DFT results

## Ru(0001)-(2×2) with 0.25 ML of O in hcp sites, I atom (bonded to Si) of intact adsorbed SiH2I2, surface coverage 0.99 nm⁻²
r2SCAN ΔSCF on r2SCAN+rVV10 geometries results
remark: not checked against measurements; at best metastable, as a reacted form is lower
I 3d5/2 initial-state shift vs. Si-bound I in SiH₂I₂(g), adsorbate-free surface work function added: -0.93 eV

## Si(100)-p(2×2) (clean, buckled dimers), I atom (in I3Ti; bonded to Ti) of reacted TiI4 (split into I3Ti (on Si) and I (on Si)), surface coverage 0.85 nm⁻²
r2SCAN ΔSCF on r2SCAN+rVV10 geometries results
remark: not checked against measurements; other products may be lower
initial-state part of the I 3d5/2 shift (relative to I bonded to Ti in gaseous titanium tetraiodide): 0.13 eV